Relaxed structures from a DFT study of a Si dangling bond (backed by three O) near the interface of SiO2 on Si(001) (model 2)

They can include metastable forms and reference structures, such as a clean host or a free molecule. Learned potentials proposed many of the starting structures, and made any amorphous part.

A reaction's end (H8O84SSi167), relaxed in r2SCAN:
260
Lattice="12.1738 0 0 0 12.1738 0 0.0833 -0.0539 29.9199" pbc="T T T"
H 12.124 8.185 0.06
Si 9.066 6.952 0.206
Si 7.019 10.75 0.555
Si 4.103 5.25 0.665
O 7.85 7.938 0.66
Si 0.928 0.407 0.82
O 8.6 5.579 0.928
H 3.518 1.235 1.132
Si 10.054 3.008 1.092
O 3.862 6.803 1.052
Si 11.162 7.756 1.09
O 2.04 11.422 1.141
Si 4.902 1.766 1.231
Si 0.017 4.093 1.222
Si 10.904 11.642 1.263
Si 7.313 8.839 1.943
O 2.985 9.101 1.884
Si 6.141 0.058 2.221
Si 8.73 4.593 2.231
Si 1.129 2.333 2.299
Si 4.732 3.766 2.373
Si 3.538 7.65 2.411
Si 9.916 1.15 2.484
Si 12.052 6.067 2.461
Si 10.99 9.653 2.467
Si 2.51 10.564 2.453
Si 6.736 4.274 3.535
Si 5.584 7.997 3.505
Si 7.926 0.662 3.639
Si 9.029 9.186 3.621
Si 4.348 11.496 3.617
Si 2.953 3.006 3.681
Si 1.794 6.675 3.701
Si 10.271 5.458 3.819
Si 0.633 10.221 3.827
Si 11.643 1.811 3.876
Si 6.128 6.126 4.897
Si 3.675 1.164 4.976
Si 7.306 2.479 4.991
Si 9.637 7.348 5.044
Si 4.936 9.712 5.015
Si 8.489 10.992 5.017
Si 2.389 4.839 5.051
Si 0.047 12.105 5.128
Si 10.97 3.655 5.157
Si 1.221 8.428 5.166
Si 5.486 1.829 6.349
Si 4.29 5.478 6.307
Si 1.893 0.561 6.417
Si 9.111 3.033 6.425
Si 7.855 6.701 6.404
Si 11.5 7.885 6.431
Si 3.102 9.091 6.402
Si 6.702 10.357 6.403
Si 10.334 11.537 6.402
Si 0.615 4.269 6.485
Si 6.096 0.01 7.736
Si 4.882 3.658 7.715
Si 3.68 7.269 7.744
Si 9.738 1.191 7.759
Si 1.25 2.397 7.769
Si 8.501 4.871 7.763
Si 12.142 6.087 7.816
Si 7.279 8.529 7.767
Si 10.937 9.726 7.779
Si 2.484 10.918 7.772
Si 7.921 0.581 9.108
Si 11.585 1.775 9.115
Si 3.068 3.035 9.113
Si 6.689 4.246 9.123
Si 1.833 6.711 9.119
Si 5.465 7.914 9.13
Si 9.109 9.117 9.123
Si 0.622 10.33 9.111
Si 4.293 11.569 9.118
Si 10.32 5.458 9.153
Si 3.67 1.201 10.489
Si 7.291 2.386 10.463
Si 10.946 3.595 10.461
Si 2.444 4.87 10.454
Si 6.103 6.096 10.472
Si 9.728 7.314 10.488
Si 1.227 8.533 10.503
Si 4.873 9.755 10.488
Si 8.529 10.943 10.488
Si 12.197 12.131 10.507
Si 9.12 2.955 11.81
Si 0.604 4.244 11.785
Si 4.278 5.477 11.81
Si 7.913 6.727 11.849
Si 11.547 7.936 11.849
Si 6.699 10.365 11.84
Si 1.862 0.563 11.87
Si 5.488 1.788 11.864
Si 3.046 9.184 11.861
Si 10.366 11.5 11.867
Si 1.252 2.436 13.137
Si 8.503 4.82 13.087
Si 12.127 6.066 13.123
Si 3.696 7.331 13.13
Si 9.716 1.131 13.207
Si 4.906 3.653 13.172
Si 7.356 8.598 13.216
Si 10.983 9.717 13.319
Si 2.433 10.942 13.343
Si 6.039 12.123 13.261
Si 11.602 1.789 14.448
Si 1.811 6.731 14.364
Si 3.086 3.032 14.497
Si 6.744 4.261 14.523
Si 10.274 5.423 14.456
Si 5.522 7.953 14.504
Si 7.876 0.513 14.597
Si 9.14 9.163 14.703
Si 4.27 11.496 14.744
Si 0.603 10.343 14.76
Si 2.545 4.978 15.683
Si 7.404 2.44 15.848
Si 10.974 3.598 15.769
Si 6.359 6.197 15.808
Si 9.408 7.108 15.863
Si 12.15 0.138 16.017
Si 3.67 1.275 15.958
Si 1.174 8.342 15.953
Si 4.864 9.564 16.106
Si 8.49 10.981 16.159
O 7.874 6.646 16.428
Si 0.612 4.483 16.942
Si 4.227 6.025 17.021
Si 11.502 7.287 17.102
Si 5.571 1.973 17.192
Si 9.356 2.605 17.18
Si 10.103 0.276 17.255
Si 1.797 0.902 17.339
Si 3.219 8.219 17.282
Si 6.751 9.938 17.537
O 12.127 5.854 17.596
O 5.314 3.314 18.078
O 6.039 0.829 18.24
H 2.163 11.949 18.236
Si 1.455 2.991 18.497
O 11.373 8.128 18.479
O 9.146 3.384 18.637
Si 4.264 4.389 18.685
O 3.018 8.535 18.889
O 2.885 3.596 19.023
Si 6.029 11.591 19.015
O 9.899 10.173 19.18
O 8.877 7.835 19.346
Si 7.315 8.361 19.328
Si 10.493 11.66 19.417
O 6.307 7.079 19.507
Si 10.271 8.65 19.515
O 4.538 11.38 19.629
O 0.465 2.913 19.78
O 12.064 11.677 19.873
O 4.866 4.925 20.085
Si 8.906 3.207 20.233
O 7.073 11.683 20.26
O 7.898 1.97 20.469
Si 2.967 8.331 20.497
H 7.094 9.2 20.523
Si 5.395 6.342 20.647
O 9.652 0.063 20.683
O 2.333 0.028 20.813
O 1.479 7.893 20.947
O 11.033 8.674 20.932
Si 8.117 0.469 21.023
O 10.311 2.884 20.96
O 8.234 4.486 20.974
O 4.108 7.277 20.981
Si 3.664 11.277 20.98
Si 11.897 2.749 21.197
O 3.258 9.739 21.219
Si 0.756 12.102 21.189
Si 12.225 7.902 21.709
O 0.169 1.31 21.78
O 11.73 6.37 21.785
O 6.277 5.942 21.954
O 4.56 11.732 22.24
O 0.141 3.853 22.281
Si 7.318 4.739 22.3
O 0.656 10.982 22.323
H 7.917 0.367 22.471
H 8.865 9.307 22.624
O 6.568 3.353 22.715
S 8.79 7.984 22.817
Si 12.002 5.284 22.937
O 0.123 8.624 23.169
H 7.573 8.079 23.371
O 8.197 5.147 23.605
Si 12.216 10.193 23.573
O 1.129 5.793 23.731
Si 4.577 0.01 23.786
O 4.93 1.578 23.796
O 10.703 10.741 23.803
O 10.784 5.277 23.979
Si 6.105 2.63 24.091
O 3.118 11.889 24.421
Si 9.413 4.768 24.614
O 5.689 11.409 24.652
O 7.327 1.843 24.826
O 9.561 3.158 24.752
O 8.182 10.66 24.795
O 0.949 10.463 24.896
O 3.23 5.205 25.004
O 5.584 6.384 24.971
O 6.283 8.899 24.998
Si 9.716 11.088 25.042
O 5.513 3.77 25.062
O 9.664 0.529 25.25
Si 1.647 5.401 25.193
Si 6.706 10.412 25.385
Si 8.826 1.904 25.452
Si 4.739 5.104 25.492
Si 2.372 10.958 25.504
O 0.966 3.976 25.613
Si 6.025 7.61 25.926
O 3.305 9.695 25.904
O 9.196 5.458 26.067
O 1.294 6.618 26.208
O 10.288 10.166 26.235
O 2.909 2.45 26.548
O 7.372 7.25 26.738
O 0.446 1.55 26.816
Si 1.373 2.904 26.766
O 2.14 11.745 26.894
O 8.741 2.221 27.032
O 4.845 7.907 26.987
O 6.66 10.55 27.013
O 4.726 5.153 27.11
H 3.618 2.64 27.172
Si 8.278 6.023 27.273
Si 3.714 9 27.319
O 12.005 8.493 27.5
Si 1.082 7.426 27.599
Si 11.116 9.864 27.579
Si 0.89 0.225 27.674
O 7.303 4.813 27.759
O 11.992 11.204 27.853
O 2.406 8.3 27.959
O 5.432 2.915 28.08
O 1.145 3.681 28.149
Si 5.768 4.508 28.149
O 5.483 0.299 28.285
O 4.397 10.065 28.344
Si 5.814 10.874 28.387
O 9.273 0.146 28.501
Si 8.863 1.714 28.545
O 9.155 6.587 28.519
O 0.904 6.268 28.737
O 9.995 9.779 28.772
Si 5.853 1.679 29.055
O 1.26 0.741 29.169
O 7.448 1.813 29.315
Si 1.304 4.779 29.302
O 9.869 2.644 29.401
O 5.486 5.127 29.606
Si 9.384 11.089 29.591
O 2.876 4.721 29.754

A reaction's end (H8O84SSi167), relaxed in r2SCAN:
260
Lattice="12.1738 0 0 0 12.1738 0 0.0833 -0.0539 29.9199" pbc="T T T"
H 12.133 8.189 0.076
Si 9.066 6.946 0.203
Si 7.019 10.746 0.591
Si 4.112 5.242 0.668
O 7.852 7.93 0.669
Si 0.935 0.419 0.841
O 8.61 5.569 0.925
O 3.871 6.798 1.048
H 3.528 1.233 1.136
Si 10.066 3.007 1.138
Si 11.162 7.754 1.094
O 2.043 11.424 1.144
Si 4.912 1.765 1.231
Si 0.028 4.088 1.246
Si 10.906 11.651 1.273
O 2.992 9.101 1.879
Si 7.321 8.83 1.955
Si 6.145 0.064 2.237
Si 8.734 4.599 2.241
Si 1.138 2.333 2.325
Si 4.739 3.763 2.378
Si 3.544 7.649 2.404
Si 9.923 1.145 2.513
Si 12.056 6.071 2.467
Si 10.992 9.655 2.466
Si 2.515 10.563 2.452
Si 6.74 4.277 3.537
Si 5.587 7.996 3.504
Si 9.035 9.185 3.625
Si 4.349 11.499 3.62
Si 7.928 0.665 3.653
Si 2.964 3.008 3.69
Si 1.801 6.678 3.698
Si 10.275 5.465 3.824
Si 0.637 10.221 3.824
Si 11.651 1.811 3.897
Si 6.129 6.127 4.894
Si 3.679 1.164 4.979
Si 7.31 2.485 4.994
Si 2.393 4.843 5.049
Si 9.642 7.352 5.046
Si 4.941 9.713 5.01
Si 8.492 10.991 5.019
Si 0.054 12.1 5.133
Si 10.971 3.661 5.161
Si 1.226 8.43 5.162
Si 5.489 1.832 6.347
Si 4.293 5.482 6.303
Si 1.897 0.562 6.417
Si 9.112 3.038 6.425
Si 7.856 6.705 6.397
Si 11.506 7.888 6.426
Si 3.106 9.095 6.394
Si 6.705 10.358 6.399
Si 10.337 11.537 6.399
Si 0.619 4.275 6.481
Si 6.101 0.013 7.729
Si 4.882 3.661 7.708
Si 3.684 7.275 7.734
Si 9.741 1.194 7.751
Si 1.25 2.4 7.761
Si 8.498 4.878 7.756
Si 12.144 6.092 7.809
Si 7.282 8.531 7.758
Si 10.94 9.726 7.772
Si 2.489 10.919 7.766
Si 7.925 0.584 9.099
Si 11.584 1.782 9.104
Si 3.068 3.038 9.1
Si 6.688 4.251 9.114
Si 10.316 5.466 9.139
Si 1.837 6.719 9.103
Si 5.469 7.919 9.118
Si 9.11 9.118 9.113
Si 0.624 10.334 9.097
Si 4.299 11.572 9.107
Si 7.293 2.391 10.449
Si 10.939 3.605 10.442
Si 2.445 4.877 10.431
Si 3.674 1.204 10.473
Si 6.1 6.103 10.46
Si 9.726 7.316 10.477
Si 1.228 8.537 10.485
Si 4.879 9.759 10.474
Si 8.531 10.944 10.474
Si 12.197 12.135 10.489
Si 1.863 0.567 11.844
Si 5.491 1.792 11.846
Si 9.119 2.964 11.797
Si 0.598 4.267 11.751
Si 4.273 5.482 11.791
Si 7.91 6.728 11.836
Si 11.548 7.941 11.83
Si 3.048 9.186 11.836
Si 6.703 10.369 11.826
Si 10.368 11.502 11.848
Si 1.25 2.457 13.079
Si 4.916 3.662 13.147
Si 8.498 4.825 13.079
Si 12.124 6.078 13.108
Si 3.677 7.332 13.108
Si 9.718 1.134 13.183
Si 7.351 8.597 13.199
Si 6.043 12.13 13.242
Si 10.984 9.72 13.297
Si 2.435 10.942 13.312
Si 11.618 1.801 14.394
Si 3.072 3.059 14.435
Si 10.274 5.433 14.44
Si 1.795 6.753 14.363
Si 6.744 4.259 14.52
Si 5.506 7.943 14.468
Si 7.882 0.518 14.577
Si 9.143 9.158 14.677
Si 0.611 10.339 14.73
Si 4.265 11.505 14.709
Si 2.554 4.99 15.65
Si 10.986 3.597 15.724
Si 7.416 2.435 15.849
Si 6.348 6.203 15.793
Si 12.188 0.151 15.945
Si 3.648 1.308 15.878
Si 9.4 7.111 15.854
Si 1.143 8.354 15.971
Si 4.829 9.551 16.053
Si 8.499 10.974 16.121
O 7.863 6.657 16.412
Si 0.625 4.473 16.892
Si 4.218 6.044 17.006
Si 5.524 2.002 17.122
Si 11.474 7.269 17.129
Si 10.15 0.273 17.16
Si 9.389 2.617 17.16
Si 1.817 0.912 17.303
Si 3.198 8.224 17.28
Si 6.717 9.916 17.45
O 12.133 5.833 17.551
O 5.306 3.352 18.004
O 5.819 0.822 18.181
H 2.228 11.96 18.184
Si 1.46 3.001 18.462
O 9.226 3.431 18.609
O 11.31 7.985 18.571
Si 4.264 4.404 18.66
O 3.011 8.533 18.891
Si 6.018 11.573 18.891
O 2.885 3.61 19
O 10.034 10.186 19.118
Si 7.235 8.431 19.34
Si 10.655 11.669 19.276
O 6.262 7.125 19.519
O 8.801 7.946 19.462
Si 10.253 8.663 19.56
O 0.45 2.952 19.73
O 4.681 11.295 19.76
O 7.341 11.692 19.824
O 12.205 11.675 19.799
O 4.894 4.916 20.057
Si 8.948 3.267 20.204
O 7.927 2.024 20.378
O 9.809 0.219 20.451
Si 2.936 8.311 20.5
H 6.952 9.274 20.527
Si 5.375 6.338 20.648
Si 8.24 0.487 20.727
H 4.338 2.015 20.737
O 2.422 0.005 20.862
H 5.051 2.095 20.929
O 1.428 7.915 20.931
O 10.33 2.948 20.974
O 8.237 4.515 20.96
O 4.051 7.222 20.979
O 10.964 8.688 21.001
Si 3.731 11.222 21.06
Si 11.922 2.773 21.167
O 3.255 9.697 21.245
Si 0.824 12.107 21.164
O 0.223 1.329 21.711
Si 12.193 7.925 21.733
O 11.707 6.388 21.811
O 6.281 5.947 21.944
O 0.187 3.87 22.255
Si 7.339 4.759 22.307
O 0.628 11.005 22.306
O 4.591 11.606 22.361
H 7.798 10.944 22.461
S 7.816 0.089 22.711
O 6.639 3.357 22.766
Si 12.016 5.284 22.936
O 0.124 8.65 23.188
O 8.241 5.213 23.581
Si 12.218 10.226 23.581
O 1.128 5.803 23.744
O 4.976 1.557 23.811
O 10.703 10.754 23.838
Si 4.632 -0.012 23.873
O 10.807 5.258 23.988
Si 6.113 2.641 24.133
O 3.162 11.916 24.503
Si 9.421 4.765 24.606
O 9.547 3.151 24.724
O 5.72 11.423 24.809
O 0.971 10.504 24.888
O 7.296 1.926 24.99
O 5.444 3.783 25.04
O 5.548 6.386 24.971
O 6.276 8.893 25.009
O 8.227 10.556 24.958
O 3.189 5.228 25.058
Si 9.74 11.093 25.101
Si 1.606 5.405 25.219
O 9.64 0.527 25.333
Si 8.836 1.928 25.505
Si 4.705 5.115 25.509
Si 6.723 10.369 25.485
Si 2.383 10.969 25.543
O 0.93 3.972 25.623
Si 6.017 7.6 25.923
O 3.291 9.689 25.946
O 9.204 5.443 26.066
O 1.232 6.614 26.236
O 10.387 10.188 26.268
O 2.89 2.456 26.535
O 7.37 7.222 26.721
O 0.434 1.542 26.843
Si 1.355 2.901 26.773
O 2.134 11.742 26.939
O 4.856 7.905 27.007
O 8.841 2.285 27.077
O 4.726 5.151 27.126
O 6.67 10.463 27.113
H 3.6 2.625 27.165
Si 8.276 6.005 27.269
Si 3.715 8.984 27.351
Si 1.078 7.413 27.637
O 12.019 8.497 27.565
Si 11.144 9.873 27.64
Si 0.894 0.235 27.72
O 7.305 4.793 27.756
O 2.419 8.261 27.986
O 12.014 11.207 27.958
O 5.427 2.898 28.074
O 1.144 3.681 28.157
Si 5.77 4.491 28.151
O 5.499 0.275 28.307
O 4.379 10.047 28.394
O 9.265 0.15 28.517
O 9.147 6.58 28.516
Si 5.802 10.845 28.451
Si 8.888 1.727 28.573
O 0.902 6.256 28.774
O 9.986 9.782 28.797
Si 5.862 1.67 29.054
O 1.276 0.783 29.2
O 7.455 1.833 29.309
Si 1.309 4.764 29.321
O 9.892 2.631 29.453
O 5.496 5.104 29.613
Si 9.375 11.097 29.61
O 2.883 4.706 29.765

A reaction's end (H8O84SSi167), relaxed in HSE06:
260
Lattice="12.1738 0 0 0 12.1738 0 0.0833 -0.0539 29.9199" pbc="T T T"
H 12.1 8.162 0.076
Si 9.045 6.941 0.231
Si 7.023 10.746 0.572
Si 4.104 5.254 0.686
O 7.835 7.928 0.69
Si 0.929 0.403 0.843
O 8.592 5.572 0.96
Si 10.046 3.005 1.116
O 3.892 6.804 1.086
Si 11.143 7.745 1.113
H 3.519 1.23 1.186
Si 0.006 4.091 1.242
O 2.043 11.427 1.173
Si 4.906 1.759 1.262
Si 10.908 11.636 1.291
O 2.987 9.1 1.908
Si 7.31 8.839 1.965
Si 6.149 0.052 2.24
Si 1.127 2.334 2.311
Si 8.731 4.589 2.26
Si 4.738 3.765 2.389
Si 3.543 7.653 2.434
Si 9.92 1.146 2.505
Si 12.044 6.064 2.483
Si 10.99 9.645 2.488
Si 2.513 10.561 2.475
Si 5.587 8.004 3.528
Si 6.737 4.271 3.555
Si 9.028 9.185 3.637
Si 4.354 11.494 3.631
Si 7.93 0.659 3.656
Si 2.954 3.005 3.688
Si 1.792 6.674 3.711
Si 10.27 5.456 3.841
Si 0.635 10.216 3.842
Si 11.647 1.812 3.889
Si 6.13 6.126 4.909
Si 3.678 1.164 4.981
Si 7.308 2.477 5.004
Si 4.94 9.715 5.032
Si 8.492 10.991 5.03
Si 2.389 4.837 5.056
Si 9.636 7.349 5.057
Si 0.048 12.103 5.136
Si 10.973 3.653 5.17
Si 1.223 8.424 5.178
Si 4.29 5.477 6.311
Si 1.895 0.561 6.418
Si 5.486 1.827 6.355
Si 9.113 3.031 6.432
Si 7.856 6.701 6.413
Si 11.501 7.884 6.438
Si 3.104 9.09 6.409
Si 6.706 10.358 6.414
Si 10.337 11.535 6.408
Si 0.619 4.269 6.491
Si 6.097 0.011 7.74
Si 4.883 3.658 7.715
Si 3.682 7.267 7.745
Si 9.742 1.19 7.761
Si 1.254 2.395 7.769
Si 8.503 4.87 7.766
Si 12.144 6.087 7.819
Si 7.28 8.529 7.771
Si 10.94 9.725 7.782
Si 2.485 10.918 7.772
Si 7.924 0.58 9.106
Si 11.589 1.774 9.111
Si 3.071 3.034 9.11
Si 6.691 4.245 9.12
Si 1.835 6.712 9.117
Si 5.466 7.914 9.129
Si 9.111 9.116 9.122
Si 0.624 10.33 9.108
Si 4.294 11.57 9.115
Si 10.321 5.458 9.152
Si 2.446 4.87 10.446
Si 3.672 1.201 10.483
Si 7.293 2.385 10.456
Si 10.949 3.594 10.452
Si 6.105 6.096 10.465
Si 9.73 7.314 10.483
Si 1.23 8.533 10.497
Si 4.873 9.755 10.48
Si 8.531 10.943 10.481
Si 12.199 12.131 10.5
Si 9.123 2.953 11.797
Si 0.606 4.245 11.771
Si 4.281 5.477 11.799
Si 7.915 6.727 11.84
Si 11.549 7.937 11.84
Si 6.699 10.367 11.827
Si 1.864 0.562 11.859
Si 5.491 1.786 11.854
Si 3.049 9.185 11.851
Si 10.369 11.499 11.856
Si 1.253 2.437 13.118
Si 8.506 4.816 13.068
Si 12.128 6.066 13.107
Si 3.7 7.332 13.113
Si 9.717 1.129 13.192
Si 4.91 3.653 13.155
Si 7.358 8.602 13.198
Si 6.039 12.122 13.249
Si 10.987 9.72 13.306
Si 2.435 10.943 13.329
Si 1.813 6.734 14.34
Si 11.604 1.788 14.426
Si 10.277 5.417 14.434
Si 3.088 3.033 14.471
Si 6.75 4.257 14.503
Si 5.525 7.958 14.483
Si 7.88 0.509 14.576
Si 9.139 9.167 14.68
Si 0.608 10.345 14.744
Si 4.269 11.495 14.728
Si 10.976 3.594 15.748
Si 2.551 4.981 15.652
Si 7.406 2.432 15.826
Si 6.367 6.199 15.775
Si 9.409 7.108 15.828
Si 3.667 1.28 15.932
Si 1.176 8.34 15.93
Si 12.157 0.143 15.993
Si 4.865 9.564 16.086
Si 8.492 10.982 16.137
O 7.879 6.648 16.392
Si 0.617 4.486 16.908
Si 4.236 6.031 16.977
Si 11.5 7.285 17.066
Si 10.11 0.275 17.222
Si 5.568 1.976 17.165
Si 9.357 2.599 17.155
Si 1.796 0.923 17.318
Si 3.221 8.212 17.255
O 12.12 5.851 17.548
Si 6.747 9.951 17.515
O 5.323 3.331 18.027
O 6.009 0.836 18.224
H 2.165 11.979 18.221
O 11.37 8.109 18.448
Si 1.467 3.016 18.474
O 9.137 3.367 18.613
Si 4.281 4.403 18.644
O 3.013 8.499 18.865
O 2.904 3.612 18.978
Si 6.025 11.601 18.999
O 9.947 10.174 19.14
O 8.878 7.859 19.321
Si 7.319 8.384 19.31
Si 10.513 11.665 19.385
O 6.311 7.106 19.499
Si 10.284 8.647 19.486
O 4.547 11.377 19.633
O 0.501 2.967 19.772
O 12.078 11.707 19.851
O 4.885 4.938 20.04
Si 8.92 3.202 20.212
O 7.081 11.694 20.227
O 7.918 1.968 20.471
Si 2.968 8.311 20.474
H 7.104 9.234 20.495
O 9.66 0.054 20.644
Si 5.407 6.345 20.625
O 2.342 0.016 20.809
O 10.336 2.887 20.913
O 1.483 7.876 20.936
O 11.041 8.656 20.903
Si 8.132 0.461 20.999
O 8.252 4.474 20.965
O 4.113 7.266 20.965
Si 3.666 11.261 20.975
Si 11.918 2.778 21.174
O 3.254 9.723 21.185
Si 0.763 12.122 21.172
O 0.201 1.343 21.748
Si 12.231 7.906 21.698
O 11.73 6.381 21.809
O 6.289 5.93 21.926
O 0.124 3.868 22.281
Si 7.329 4.731 22.284
O 0.625 11.02 22.315
O 4.549 11.692 22.251
H 7.939 0.337 22.445
H 8.886 9.339 22.624
O 6.575 3.353 22.706
S 8.747 8.019 22.775
Si 11.993 5.291 22.955
O 0.129 8.652 23.142
H 7.551 8.148 23.36
O 8.204 5.139 23.591
Si 12.216 10.213 23.564
Si 4.59 -0.006 23.787
O 4.956 1.557 23.768
O 1.118 5.785 23.755
O 10.702 10.742 23.824
O 10.778 5.281 23.997
Si 6.104 2.631 24.078
O 3.141 11.895 24.445
Si 9.403 4.776 24.624
O 5.705 11.395 24.649
O 7.326 1.867 24.834
O 9.556 3.17 24.785
O 8.19 10.65 24.834
O 0.963 10.477 24.874
O 5.479 3.765 25.029
O 3.215 5.219 25.03
O 5.575 6.381 24.979
O 6.291 8.891 25.025
Si 9.719 11.095 25.062
O 9.653 0.536 25.248
Si 1.633 5.403 25.218
Si 6.708 10.405 25.406
Si 8.821 1.911 25.467
Si 4.729 5.099 25.491
Si 2.371 10.969 25.511
O 0.959 3.982 25.65
Si 6.01 7.601 25.942
O 3.29 9.704 25.929
O 9.167 5.472 26.071
O 1.271 6.622 26.226
O 10.302 10.187 26.258
O 2.896 2.446 26.561
Si 1.368 2.908 26.796
O 7.34 7.234 26.773
O 0.434 1.561 26.86
O 2.121 11.758 26.893
O 8.736 2.201 27.05
O 4.819 7.898 26.985
O 6.642 10.556 27.03
O 4.734 5.131 27.106
H 3.607 2.618 27.182
Si 8.258 6.014 27.294
Si 3.701 8.996 27.333
O 12 8.5 27.524
Si 1.07 7.427 27.616
Si 11.116 9.873 27.603
Si 0.886 0.229 27.699
O 7.296 4.794 27.776
O 11.996 11.205 27.885
O 2.396 8.296 27.971
O 5.416 2.901 28.104
O 1.165 3.685 28.18
Si 5.76 4.491 28.158
O 5.456 0.284 28.32
O 4.397 10.043 28.365
Si 5.804 10.866 28.409
O 9.28 0.151 28.541
O 9.13 6.574 28.545
Si 8.852 1.71 28.567
O 0.892 6.27 28.752
O 9.995 9.787 28.791
Si 5.837 1.665 29.077
O 1.264 0.73 29.194
O 7.431 1.792 29.322
Si 1.295 4.788 29.328
O 9.84 2.651 29.43
O 5.466 5.117 29.607
Si 9.387 11.09 29.619
O 2.855 4.746 29.808
